DFT results

With HSE06, we obtain for ordered Sn₀.₅Ge₀.₅ (space group R3̄m) (+2% equibiaxial strain in (0001)) a density of states N(E) averaged over approximately EF ± 0.2 eV of 0.092 states/eV per atom.
Calculations on CV₂ (space group P3̄m1) (+5.4% shear deformation between [0001] and [11̄00]) with LDA yield a min. optical phonon freq. at Γ (imag. as negative) of 225.9 cm-1.